Simulation summary

formula; space group; functional; result
Ce2U4Co9B4; #191; DFT-r2SCAN; enthalpy of formation -0.21 eV/atom
Rb2AgRhCl6; #225; DFT-r2SCAN; total magnetic moment per atom 0.00 μB per atom